Calculated properties

formula  space group  system  functional  remark  result
intermetallic ZnGaSn  Fmmm, orthorhombic  -  r²SCAN  -  crystallographic density Dx 6.843 g cm⁻³; mean nearest-neighbour distance 2.804 angstrom; lattice parameter a 5.120 angstrom; unit cell dimension b 9.459 angstrom; lattice constant c 10.17 angstrom; Zn-site bond length averaged over the 10 nearest neighbours 2.853 angstrom
intermetallic HfScCu  I4mm, tetragonal  on the lattice of HfTiCu  PBEsol  -  (ρλ)_ab 8.538 10⁻¹⁶ Ω m²; bulk resistivity × MFP, c direction 20.28 10⁻¹⁶ Ω m²
GaAgSSe  I2_12_12_1, orthorhombic  -  SevenNet-0 (machine-learned potential)  without LO-TO splitting  highest Γ-point phonon frequency 293 cm⁻¹
scandium sulfide Sc2S  P4/nmm, tetragonal  -  AM05  -  lowest optical-branch frequency at the BZ center (negative for an imaginary mode) 105.0 cm⁻¹
calcium zirconium lead oxide CaZrPbO5  P-1, triclinic  -  r²SCAN  -  theoretical E_gap 2.0 eV
NaH3N3C3O3Cl  R3m  -0.75% biaxial strain in the (0001) plane  r²SCAN+D4  -  lowest optical-branch frequency at the BZ center (negative for an imaginary mode) 40.01 cm⁻¹; average electronic part of the relative permittivity 2.330; directionally averaged long-wavelength refractive index 1.527; optical anisotropy Δn (ne − no) -0.234
L12 InAg3  -  +5.4% shear strain between [110] and [001]  PET-MAD-S 1.6 (machine-learned potential)  -  ΔE vs. the undeformed cell 5.149 meV atom⁻¹; stress in shear 1.673 GPa
TiSn2SiO6  R3, rhombohedral  -  rVV10  -  c13 14.28 GPa; c33 28.29 GPa; c44 15.47 GPa; isotropic Poisson ratio (VRH) 0.231